First-principles data

PET-MAD-S 1.6 (machine-learned potential) predicts that Cs2AuSbCl6 [P4/mmm] has a cell volume per atom of 32.0 Å³ per atom.
GGA-PBEsol gives ThBiTe [P4/nmm] a bulk modulus of 74 GPa.
PW91 predicts that monoclinic ordered AuInS0.5Se1.5 [C2] has an electron effective mass m* of 0.27 m_e.
rSCAN gives hexagonal ordered Ta0.5Nb0.5N [P-6] (remark: doubtful) a D(E) averaged from about 0.4 eV below to about 0.4 eV above E_F of 0.116 states/eV per atom.